{"compound": "single Cu impurity on a subsurface Ni site 1.7 Å deep in ferromagnetic Ni(100)", "method": "r²SCAN+rVV10 on rescaled rev-vdW-DF2 geometries", "remark": "the same calculation in rev-vdW-DF2 missed its lab check on pure metals", "substitution energy (Cu taken from solid Cu, Ni returned to ferromagnetic solid Ni) [eV]": 0.26, "segregation energy (from the like site 5.2 Å deep, negative if this site is favored) [eV]": 0.06}
{"compound": "B in place of one Si atom 0.3 Å below the Si-terminated C49-TiSi2(021) surface", "system": "axes a < c < b, B relaxes off the site", "method": "BEEF-vdW on rescaled rev-vdW-DF2 geometries", "remark": "the same calculation in rev-vdW-DF2 missed its lab check on pure metals; the real surface would probably be partly covered by its own adatoms", "substitution energy (B taken from gaseous BH3 minus 3/2 H2, Si returned to solid Si) [eV]": 0.29, "segregation energy (from the like site 5.1 Å deep, negative if this site is favored) [eV]": -0.14}
{"compound": "substitutional Cu impurity at a lattice site 0.7 Å beneath the (111) surface of Mo", "method": "BEEF-vdW on rescaled rev-vdW-DF2 geometries", "remark": "the same calculation in rev-vdW-DF2 missed its lab check on pure metals", "substitution energy (Cu taken from solid Cu, Mo returned to solid Mo) [eV]": 0.32}
{"compound": "Cl substituting for one Rh atom at a depth of 2.3 Å in Al/Rh-terminated RhAl(110)", "method": "rev-vdW-DF2", "remark": "this method missed its lab check on pure metals; metastable, as the impurity lies over 1 eV lower away from the site", "substitution energy (Cl taken from gaseous HCl minus ½ H2, Rh returned to solid Rh) [eV]": 4.22, "segregation energy (from the like site 4.3 Å deep, negative if this site is favored) [eV]": -1.03}
{"compound": "W in place of one Si atom 1.6 Å below the Ni/Si-terminated NiSi(010) surface", "system": "axes b < a < c", "method": "BEEF-vdW on rescaled rev-vdW-DF2 geometries", "remark": "the same calculation in rev-vdW-DF2 missed its lab check on pure metals; a host atom moved far off its site; metastable, as a structure with a displaced host atom lies lower", "substitution energy (W taken from solid W, Si returned to solid Si) [eV]": 1.88, "segregation energy (from the like site 5.0 Å deep, negative if this site is favored) [eV]": -1.27}
{"compound": "MnP-type RhSi(011) slab with one Mg-for-Si substitution 2.6 Å from its Si-terminated surface", "system": "lattice constants ordered b < a < c", "method": "rev-vdW-DF2", "remark": "this method missed its lab check on pure metals", "substitution energy (Mg taken from solid Mg, Si returned to solid Si) [eV]": 1.21, "segregation energy (from the like site 4.2 Å deep, negative if this site is favored) [eV]": -0.28}
{"compound": "substitutional Sn impurity at a lattice site 4.3 Å beneath the (111) surface of Rh", "method": "rev-vdW-DF2", "remark": "this method missed its lab check on pure metals", "substitution energy (Sn taken from solid α-Sn, Rh returned to solid Rh) [eV]": -0.41}
{"compound": "substitutional F impurity at a lattice site 3.6 Å beneath the (100) surface of Cu", "method": "BEEF-vdW on rescaled rev-vdW-DF2 geometries", "remark": "the same calculation in rev-vdW-DF2 missed its lab check on pure metals", "substitution energy (F taken from gaseous HF minus ½ H2, Cu returned to solid Cu) [eV]": 1.76, "segregation energy (from the like site 5.4 Å deep, negative if this site is favored) [eV]": 0.06}
{"compound": "Zr-site Mo in amorphous Zr41Si11N48", "system": "site-averaged", "method": "DFT-r2SCAN", "remark": "not checked against measurements; a learned potential made the glass", "substitution energy (against bulk Mo and bulk Zr) [eV]": 3.03}
{"compound": "W-site Rh in amorphous Ni55W45", "system": "site-averaged", "method": "RPBE on r²SCAN geometries", "remark": "not checked against measurements; a learned potential made the glass; only 1 site gave a value", "substitution energy (against bulk Rh and bulk W) [eV]": -0.07}
{"compound": "Si-terminated IrSi(011) with one Si atom in the surface plane replaced by I", "system": "lattice constants ordered b < a < c", "method": "r²SCAN+rVV10 on rescaled rev-vdW-DF2 geometries", "remark": "the same calculation in rev-vdW-DF2 missed its lab check on pure metals", "substitution energy (I taken from gaseous HI minus ½ H2, Si returned to solid Si) [eV]": 0.09}
{"compound": "N-terminated (10-11) surface of epsilon-phase TaN containing one C-on-Ta point defect at a depth of 3.7 Å", "system": "carbon relaxes away from the ideal site", "method": "RPBE on rescaled rev-vdW-DF2 geometries", "remark": "the same calculation in rev-vdW-DF2 missed its lab check on pure metals; metastable, as a structure with a displaced host atom lies over 1 eV lower", "substitution energy (C taken from gaseous CH4 minus 2 H2, Ta returned to solid Ta) [eV]": 8.30}
{"compound": "S in place of one Al atom 4.2 Å below the Al/Ni-terminated NiAl(110) surface", "method": "rev-vdW-DF2", "remark": "this method missed its lab check on pure metals", "substitution energy (S taken from gaseous H2S minus H2, Al returned to solid Al) [eV]": 2.26}
{"compound": "substitutional S at the Al site 4.4 Å below the Al/Ir-terminated IrAl(110) surface", "method": "RPBE on rescaled rev-vdW-DF2 geometries", "remark": "the same calculation in rev-vdW-DF2 missed its lab check on pure metals", "substitution energy (S taken from gaseous H2S minus H2, Al returned to solid Al) [eV]": 4.65}
{"compound": "one N atom filling a single Cu vacancy 3.5 Å beneath the Al-terminated (001) facet of CuAl2 (θ)", "system": "nitrogen relaxes away from the ideal site", "method": "RPBE on rescaled rev-vdW-DF2 geometries", "remark": "the same calculation in rev-vdW-DF2 missed its lab check on pure metals; metastable, as the impurity lies lower away from the site", "substitution energy (N taken from gaseous NH3 minus 3/2 H2, Cu returned to solid Cu) [eV]": 1.60}
{"compound": "Pt substituting for one Si atom at a depth of 4.4 Å in Co/Si-terminated CoSi(100)", "method": "r²SCAN+rVV10 on rescaled rev-vdW-DF2 geometries", "remark": "the same calculation in rev-vdW-DF2 missed its lab check on pure metals; the slab may have a lower magnetic state; the clean slab may be magnetic", "substitution energy (Pt taken from solid Pt, Si returned to solid Si) [eV]": 2.41}
{"compound": "substitutional Pt at the Al site 4.2 Å below the Al/Ru-terminated RuAl(110) surface", "method": "RPBE on rescaled rev-vdW-DF2 geometries", "remark": "the same calculation in rev-vdW-DF2 missed its lab check on pure metals", "substitution energy (Pt taken from solid Pt, Al returned to solid Al) [eV]": 1.67}
{"compound": "Si substituting for one Ir atom in the outermost plane of stepped Ir(211)", "method": "rev-vdW-DF2", "remark": "this method missed its lab check on pure metals", "substitution energy (Si taken from solid Si, Ir returned to solid Ir) [eV]": -1.93, "segregation energy (from the like site 4.6 Å deep, negative if this site is favored) [eV]": -1.74}
{"compound": "C in place of one Ti atom 1.1 Å below the Si/Ti-terminated Ti5Si3(0001) surface", "system": "C relaxes off the site", "method": "rev-vdW-DF2", "remark": "this method missed its lab check on pure metals", "substitution energy (C taken from gaseous CH4 minus 2 H2, Ti returned to solid Ti) [eV]": 4.99, "segregation energy (from the like site 3.8 Å deep, negative if this site is favored) [eV]": -0.02}
{"compound": "W in place of one Ni atom 4.4 Å below the Ni-terminated δ-Ni2Si(100) surface", "system": "axes b < a < c", "method": "RPBE on rescaled rev-vdW-DF2 geometries", "remark": "the same calculation in rev-vdW-DF2 missed its lab check on pure metals; the clean slab may be magnetic", "substitution energy (W taken from solid W, Ni returned to ferromagnetic solid Ni) [eV]": 1.43}
{"compound": "substitutional Cu impurity at a lattice site 4.6 Å beneath the (110) surface of Nb", "method": "rev-vdW-DF2", "remark": "this method missed its lab check on pure metals", "substitution energy (Cu taken from solid Cu, Nb returned to solid Nb) [eV]": 0.38}
{"compound": "C_Si in NbSi2(10-12) (Si termination, depth 1.9 Å)", "system": "carbon relaxes away from the ideal site", "method": "RPBE on rescaled rev-vdW-DF2 geometries", "remark": "the same calculation in rev-vdW-DF2 missed its lab check on pure metals", "substitution energy (C taken from gaseous CH4 minus 2 H2, Si returned to solid Si) [eV]": 3.52, "segregation energy (from the like site 4.1 Å deep, negative if this site is favored) [eV]": -1.11}
{"compound": "Hf in place of one Si atom in the top plane of the Ru/Si-terminated CsCl-type RuSi(110) surface", "method": "RPBE on rescaled rev-vdW-DF2 geometries", "remark": "the same calculation in rev-vdW-DF2 missed its lab check on pure metals", "substitution energy (Hf taken from solid Hf, Si returned to solid Si) [eV]": -0.58, "segregation energy (from the like site 4.2 Å deep, negative if this site is favored) [eV]": -0.30}
{"compound": "Al/Co-terminated (110) face of CoAl with one molybdenum atom substituted at a top-layer aluminum site", "method": "BEEF-vdW on rescaled rev-vdW-DF2 geometries", "remark": "the same calculation in rev-vdW-DF2 missed its lab check on pure metals", "substitution energy (Mo taken from solid Mo, Al returned to solid Al) [eV]": 1.56, "segregation energy (from the like site 4.1 Å deep, negative if this site is favored) [eV]": -0.23}